Simulation summary

crystal	symmetry	case	functional	result
ScVCo2Bi2(001)	#122	non-spin-polarized	r2SCAN meta-GGA	surface energy γ 1.43 J/m^2
Ni16CuGa7Al8	#35	-	r2SCAN meta-GGA	magnetic moment per atom 0.00 μB/atom